scalar-relativistic ωB97M-V run on O + Rh system (two neutral atoms in free space), most stable electronic state found, E = 0 for the dissociated atoms (remark: not checked against measurements) finished: interaction energy (1 Å apart) = 36.85 eV, interaction energy (1.1 Å apart) = 19.71 eV, interaction energy (1.2 Å apart) = 9.037 eV, interaction energy (1.3 Å apart) = 2.559 eV, interaction energy (1.4 Å apart) = -1.157 eV, interaction energy (1.5 Å apart) = -3.111 eV
r2SCAN run on cubic AlRu in Pm-3m, under (112)[-1-11] shear, all other stress components relaxed finished: strain normal to the plane (at 21% shear strain) = 3.1 %
PBEsol run on the Lu-rich antiphase boundary on (1 0 1) with displacement vector 1/2[1 -1 0] in L12 Al3Lu (remark: not checked against measurements) finished: antiphase boundary energy (at the chemical potential of elemental Al) = 0.930 J/m²
transition-state theory on r2SCAN+rVV10 run on amorphous SiO2 with 4.1×10¹⁴ OH/cm², reaction O-H* + RuCp2 → O-Ru(C5H5)* + CpH (RuCp2 = bis(cyclopentadienyl)ruthenium) at a full inhibitor layer of acetic acid (bound by AcOH + OH* → C2H3O2* + H2O; 3.4 per nm²), less one molecule per cell,, cell footprint 1.45 nm², gas pressure set to 10 Pa (remark: not checked against measurements; one patch of a glass that a learned potential made; the slab has a lower form; with estimated vibrations) finished: log10 of the net rate per site in s⁻¹, ignoring competing reactions (150 °C) = -21.1, log10 of the net rate per site in s⁻¹, ignoring competing reactions (250 °C) = -17.2, log10 of the net rate per site in s⁻¹, ignoring competing reactions (350 °C) = -14.6
ωB97M-V/C-PCM//B3LYP-D4 run on aqueous cleavage of the Si-O bond of SiH-O at a corner of the cage Si4O6, whose other corners bear H (a cluster model of hydrogen silsesquioxane) by HF2⁻, 1 M etchant, 3 more waters treated explicitly, associative channel (remark: this method missed its lab check; rough, as its top isn't a saddle) finished: Gibbs energy barrier at 25 °C (largest rise from the reactants or any minimum reached first) = 37.4 kJ/mol, log10 of the Eyring rate per bond in s⁻¹ (25 °C, 1 mol/L of etchant) = 6.2
r2SCAN run on a-InGaZnO4 (low density, 5.24 g/cc), O atom (bonded to 2 In and 1 Ga; 2.70 Å from the defect) at an O vacancy holding two H (charge 0; as two H on metals; the missing O was bonded to 2 Ga and 1 Zn; nearest metals Ga at 1.9 Å, Zn at 2.1 Å, Ga at 2.2 Å, In at 3.4 Å and Ga at 3.7 Å) (remark: not checked against measurements; a learned potential made the glass; with the core hole its sign may differ) finished: initial-state O 1s binding-energy shift (relative to its element's mean in the defect-free film) = -0.09 eV, initial-state O 1s binding-energy shift (relative to the same atom without the defect) = -0.08 eV
r2SCAN+rVV10 run on BuPO3H2 adsorbed on bare β-Mo2N(001), coverage 0.69 per nm², intact (remark: partly dissociated, with a bond stretched by over 18%; the surface is metastable, as it has a lower form; at best metastable, as a reacted form is lower in r2SCAN+rVV10) finished: deformation energy of the surface = 0.41 eV, deformation energy of the adsorbate = 6.04 eV, interaction energy of the deformed adsorbate and surface = -9.32 eV, nonlocal dispersion term of the adsorption energy = -0.66 eV
r2SCAN run on heavily doped Ge (Fd-3m) with Al substituting for 0.781% of the host atoms (3.4×10²⁰ cm⁻³), periodically repeated neutral dopants, lattice constants fixed at the undoped r2SCAN values, no SOC, L-point conduction band edge (remark: not checked against measurements) finished: Fermi level below the valence band edge (undoped host with as many holes in jellium) = 0.214 eV
HSE06 run on Si2N2O in Cmc21, Ni on Si's site, in its lowest form at each charge (remark: the supercell may bias an open shell's anisotropy; not checked against measurements) finished: change in formation energy at a hydrostatic volume change of -1.5% (charge -2, Fermi level at the valence band top) = 186 meV, change in formation energy at a hydrostatic volume change of +1.5% (charge -2, Fermi level at the valence band top) = -188 meV, change in formation energy at -2% biaxial strain in the (001) plane (charge -2, Fermi level at the valence band top) = 448 meV, change in formation energy at +2% biaxial strain in the (001) plane (charge -2, Fermi level at the valence band top) = -490 meV, change in formation energy at -1% strain under uniaxial stress along [100] (charge -2, Fermi level at the valence band top) = 121 meV, change in formation energy at +1% strain under uniaxial stress along [100] (charge -2, Fermi level at the valence band top) = -139 meV
DD-PBE0 on HSE06 geometries run on α-GaN, vacancy–As complex (Vac_N–As_N), charge 0, spin 1/2, about Cs symmetry, nucleus: Ga with 2 N at 1.96 to 1.97 Å, 1 As at 2.31 Å and 1 Ga at 2.61 Å, 3.15 Å from the atom with the most spin (remark: the isotropic part lacks core polarization) finished: isotropic ⁶⁹Ga hyperfine coupling a = 1045 MHz, axial ⁶⁹Ga hyperfine coupling b (A∥ = a + 2b) = 32.9 MHz
HSE06 (partly with r2SCAN force constants) + T-matrix and Boltzmann transport run on B4 ZnO, La at the Zn position, q = +1, defect density 1×10²⁰ cm⁻³, without phonon-carrier scattering, orientational average (remark: the same calculation in r2SCAN missed its lab check on dopants that give free carriers; the defect's scattering is probably a little low) finished: lattice thermal conductivity at 200 K = 40.2 W/(m K), lattice thermal conductivity at 400 K = 22.0 W/(m K), lattice thermal conductivity at 600 K = 15.0 W/(m K)
r2SCAN-D4/SMD//B3LYP-D4 run on cleavage of the Si-N bond in SiF3-NHSiH3 (Si3N4 cluster model) by aqueous HF in the presence of HCl, 3 additional explicit water molecules, 1 M preassociated etchant, associative pathway (remark: this method missed its lab check; in ωB97M-V/SMD it lies below a neighboring minimum, so is no barrier from that side) finished: Gibbs energy of the second transition state relative to the separated reactants (H transfer, 25 °C) = 6.8 kJ/mol
rev-vdW-DF2 run on 3-atom nickel nucleus on the graphene surface, non-reacted adsorption configuration (remark: the same calculation in r2SCAN+rVV10 missed its lab check) finished: energy of the heaped or upright form less the flat-lying form = -0.42 eV
r2SCAN run on substitutional F at the O site in a-InGaZnO with In:Ga:Zn = 1:1:2, substituting for O that had bonds to Ga (1.90 Å), Zn (2.08 and 2.25 Å) and In (2.09 Å), n-type limit (EF at CBM), ½F2 and ½O2 reservoirs (remark: a learned potential made the glass; not checked against measurements; one site in one model; includes a lasting rearrangement of the glass) finished: formation energy (charge +1) = -0.73 eV
r2SCAN+rVV10 run on polar orthorhombic (Pca21) Hf0.5Zr0.5O2 with Gd on 3.12% of the cation sites, Ga on 3.12% of the cation sites and compensating vacancies on 1.56% of the O sites, stress-free, one quasi-random Hf15Zr15GdGaO63 cell finished: density = 8.146 g/cm³, effective polar phonon frequency = 295 cm-1
HISS run on 2Ga+1Al-backed N dangling-bond trap near Si3N4 on polar-face Al0.25Ga0.75N, d = 1.0 Å into Al0.25Ga0.75N from interface #2, Al0.25Ga0.75N(000-1) (N face)–Si3N4, εF at VBM(Al0.25Ga0.75N), ref. H2 molecule (remark: one site in one model; the defect moves or rebonds away from this site; not checked against measurements) finished: formation energy from the H-passivated site (charge +1) = -0.25 eV, formation energy from the H-passivated site (charge -1) = 3.63 eV
r2SCAN+rVV10 run on bare TiN(100), reaction [C4H7O]* + MoO2Cl2 → Cl* + [C4H7O]MoO2Cl* at a full inhibitor layer of butanal (bound by butanal → C4H7O* + ½ H2; 5.6 per nm²), 1.78 nm² cell (remark: not checked against measurements; the top may be a constrained point on the way into the layer) finished: transition-state energy (relative to the separated reactants) = 0.42 eV
scalar-relativistic MP2 run on Si + Re system (two neutral atoms in free space), lowest-energy electronic solution found, classical scattering integral over the repulsive part of the pair potential, energy as ECM (remark: not checked against measurements; less sure, as one determinant describes the pair poorly) finished: momentum-transfer cross section (at 100 eV) = 3.93 Å², momentum-transfer cross section (at 300 eV) = 2.43 Å²
PBEsol run on bare α-Al2O3(0001), band of the torsion of CH3 bonded to Si (2 modes per cell) at the reacting site after the step SiMe3(NMe2) → SiMe3* + NMe2*, 1.4 nm² cell (remark: such values missed their lab check in r2SCAN+rVV10; the product may have lower forms) finished: harmonic wavenumber (intensity-weighted mean) = 289 cm-1
HSE06 run on wurtzite AlN with 33.3% Er on the cation sublattice, zero stress, one Al32Er16N48 special quasirandom structure (SQS) (remark: this method missed its lab check; 4f levels left out) finished: calculated band gap (counting any defect levels) = 4.00 eV
r2SCAN ΔSCF on r2SCAN+rVV10 geometries run on Ir(111) (clean surface), O atom (bonded to H and C) of intact adsorbed HCOOH, adsorbate coverage of 0.98 per nm² finished: core-level O 1s binding energy (from the Fermi level, calibrated to one measured line) = 533.23 eV
optB88-vdW//rev-vdW-DF2 run on N2H4 adsorbed on Ni(111) (remark: the same calculation in rev-vdW-DF2 missed its lab check) finished: adsorption energy (negative if bound) = -1.28 eV, formation energy (against NH3(g) and H2(g)) = 0.61 eV
transition-state theory with Eckart tunneling on ωB97M-V//ωB97X-D3(BJ) run on the gas-phase ligand exchange SiF4 + Al(C2H5)3 → SiF3CH2CH3 + Al(C2H5)2F (remark: not checked against measurements) finished: log10 of the reaction probability per collision (100 °C, high-pressure limit) = -10.1, log10 of the reaction probability per collision (200 °C, high-pressure limit) = -9.2, log10 of the reaction probability per collision (300 °C, high-pressure limit) = -8.6, log10 of the reaction probability per collision (400 °C, high-pressure limit) = -8.2
optB88-vdW//r2SCAN+rVV10 run on amorphous Si3N4 with 4.3 NH2 and 4.3 NH per nm², carrying the product of N-H* + Mo(NtBu)2(NMe2)2 → N-Mo(NtBu)2(NMe2)* + HNMe2, reaction Mo(NtBu)2(NMe2)* + H2 → MoH(NtBu)2* + HNMe2, supercell area of 2.33 nm² (remark: not checked against measurements; its edge-sharing tetrahedra may be unusually reactive; one patch of a glass that a learned potential made; the reference surface relaxed to a lower form; the slab has a lower form) finished: transition-state energy (relative to the separated reactants) = 1.35 eV, reaction energy (from the separated reactants to the adsorbed products) = 0.34 eV, reaction energy (from the separated reactants to the separated products) = 0.89 eV, desorption energy of the gaseous product = 0.55 eV